Calculated properties

crystal & space group & functional & result & experimental value \\
\hline
BaRhGa2 & Pmmn & r²SCAN & hyperbolic window width 0.19 eV; average imaginary part of the interband relative permittivity (800–2500 nm) 33 & - \\
Au2InSb & #6 & r²SCAN & magnitude of e²qQ/h at the Sb site 16.8 MHz; highest pure quadrupole resonance frequency of antimony 4.69 MHz & - \\
PdPtTe4 & #10 & r²SCAN+rVV10 & D(EF) 0.46 per eV per atom & - \\
TlCrP2O7 & P21/c & r²SCAN+U & C11 104 GPa; C12 44.7 GPa; C13 34.2 GPa; C22 136 GPa; C23 29.2 GPa; C33 174 GPa & - \\
Mg3Au4Ga7 & #12 & r²SCAN & ε″ (interband, 0.5 eV) 134; ε″ (interband, 0.75 eV) 88; ε″ (interband, 1 eV) 65; ε″ (interband, 1.25 eV) 47; ε″ (interband, 1.5 eV) 37; ε″ (interband, 2 eV) 28 & - \\
TaPd6Pt & #139 & r²SCAN & Ta 5d partial density of states at the Fermi level per eV per Ta atom 0.26; Pd 4d partial density of states at the Fermi level per eV per Pd atom 0.36; Pt 5d partial density of states at the Fermi level per eV per Pt atom 0.22 & - \\
Na4Ga3Si3O12Br & P-43n & r²SCAN & energy spacing of the two uppermost valence bands 0.00 eV & - \\
Ba2SiTe4 & #11 & r²SCAN+rVV10 shifted to the HSE06 gap & computed energy difference ΔE (absorption onset minus band gap) 0.12 eV; threshold energy for direct absorption of 10 per micrometer 2.84 eV; α_dir(589 nm) 1.2 per μm; maximum theoretical PV efficiency for a 0.5-micrometer-thick absorber (direct absorption only) 20.8 % & - \\
Ta4Nb5V & #123 & r²SCAN & formation energy per atom 0.0 eV per atom & - \\
ScAg3Zn8 & P3m1 & r²SCAN & shear modulus μ 35.2 GPa; Young modulus 94.3 GPa; ν 0.34; density 8.00 g cm⁻³; B 96.6 GPa; A^U 0.89 & - \\
DyPtAl & Pnma & r²SCAN & reflectance at 450 nm 50 %; reflectance at 550 nm 49 %; reflectance at 633 nm 57 %; reflectance at 650 nm 57 % & - \\
Ta2Nb3O12 & #60 & r²SCAN & EFG Vzz (Ta) 3.86 ×10²¹ V/m²; (Vxx − Vyy)/Vzz at the Ta site 0.32; magnitude of e²qQ/h at the Ta site 296 MHz; highest pure quadrupole resonance frequency of tantalum 62.8 MHz & - \\
Ti2PdPt5 & Pbam & r²SCAN & mean Bader effective charge QB of Ti 1.68 e; mean Bader effective charge QB of Pd -0.28 e; mean Bader effective charge QB of Pt -0.62 e & - \\
C15H15BF4N2 & #4 & r²SCAN+rVV10 & 2p-projected electron count per C site in the occupied bands 2.8; mean energy of the filled carbon 2p states measured from the valence band edge -4.89 eV; 1s-projected electron count per H site in the occupied bands 0.6; mean energy of the filled hydrogen 1s states measured from the valence band edge -5.52 eV; 2p-projected electron count per B site in the occupied bands 0.8; mean energy of the filled boron 2p states measured from the valence band edge -6.36 eV & - \\
Cu3Sb & #194 & r²SCAN & formation energy per atom 0.1 eV per atom & Cu3Sb (phase not stated): formation enthalpy -2.5 kcal/mol (298 K) \\
Y6Si2C & #14 & r²SCAN & 4d-projected electron count per Y site in the occupied bands 2.0; occupied Y 4d band centre relative to EF -1.83 eV; 3p-projected electron count per Si site in the occupied bands 3.3; occupied Si 3p band centre relative to EF -2.18 eV; 2p-projected electron count per C site in the occupied bands 3.3; occupied C 2p band centre relative to EF -2.28 eV & - \\
Sc4SiCSb & #63 & r²SCAN & formation energy per atom -0.9 eV per atom & - \\
Zr6Cr7 & #12 & r²SCAN & shortest Cr–Cr distance 2.56 Å; shortest Zr–Zr distance 2.83 Å; dNN(Zr–Cr) 2.92 Å & - \\
C16H18O4 & #14 & r²SCAN+rVV10 & electron band mass 1.90 m₀ & - \\
K4OBrCl & #63 & r²SCAN+rVV10 shifted to the HSE06 gap & refractive index along the a axis at 589 nm 1.63; RI at 589 nm (along b) 1.64; refractive index n in the crystallographic c direction at λ = 589 nm 1.63 & - \\
Y2Ir4Ga3Al & #115 & r²SCAN & mean Bader effective charge QB of Y 1.86 e; mean Bader effective charge QB of Ir -1.72 e; mean Bader effective charge QB of Ga 0.41 e; mean Bader effective charge QB of Al 1.92 e & - \\
CeIr2P2 & #129 & r²SCAN & dNN(Ir–P) 2.34 Å; dNN(Ce–P) 3.11 Å & - \\
Y3CuAu3 & #44 & r²SCAN & hyperbolic window width 0.00 eV; average imaginary part of the interband relative permittivity (800–2500 nm) 43 & - \\
Pt12AgSn3 & #123 & r²SCAN & 5p-projected electron count per Sn site in the occupied bands 2.5; occupied Sn 5p band centre relative to EF -5.24 eV & - \\
ScPaTe4 & #12 & r²SCAN+rVV10 & mean Bader effective charge QB of Sc 1.68 e; mean Bader effective charge QB of Pa 1.88 e; mean Bader effective charge QB of Te -0.89 e & - \\
Zn2GeF8 & #12 & r²SCAN & bulk elastic modulus 81 GPa & - \\
C17H17NO5 & P-1 & r²SCAN+rVV10 shifted to the HSE06 gap & zero-frequency electronic refractive index 1.73; ε∞ 3.00; n(589 nm) 1.78; optical birefringence (λ → ∞) 0.245; optical birefringence at 589 nm 0.284; V-number 21 & - \\
Ba6Ga2O & #14 & r²SCAN & dNN(Ba–O) 2.75 Å; dNN(Ba–Ga) 3.33 Å & - \\
Na3Li(CO3)2 & #12 & r²SCAN & r2SCAN band gap without spin-orbit coupling 5.10 eV & - \\
YScP & #139 & r²SCAN & spontaneous magnetization 0.21 T; DOS spin polarization at EF -22 % & - \\
NaSrAmWO6 & #8 & r²SCAN & spontaneous magnetization 0.52 T & - \\
Sr2Ca3Pd2 & #12 & r²SCAN & C46 -1.7 GPa & - \\